First-principles data

Calculations on silicon dioxide (space group No. 9) ((010) in-plane biaxial strain of -0.8%) with HSE06 hybrid DFT yield a calculated E_g of 7.57 eV. In the lab, unstrained SiO2 (amorphous, fused silica) shows a band gap of 8.9 eV.
Calculations on PtTe2 (space group P-3m1) with DFT-LDA (remark: without LO-TO splitting) yield a highest phonon wavenumber at q = 0 (without LO–TO splitting) of 172 cm⁻¹.
Calculations on TiNiCuAl (space group P-6m2) with DFT (PBEsol) yield an atomic volume of 13.3 Å³ per atom.
With PET-OMat-S (machine-learned potential), we obtain for Pd3PtAg2S6 (space group P-3m1) (at 4 GPa) (remark: without LO-TO splitting) a highest phonon wavenumber at q = 0 (without LO–TO splitting) of 347 cm⁻¹.